Task: estimate the LDA result for SiSn [#51] (-3% uniaxial strain along [010]) (remark: without LO-TO splitting).
Answer: top optical phonon 410 cm-1

Q: What does PBEsol give for CoNiSi4 [#123] (+2% biaxial strain in the (001) plane) (remark: without LO-TO splitting)?
A: The top optical phonon is 444 cm-1.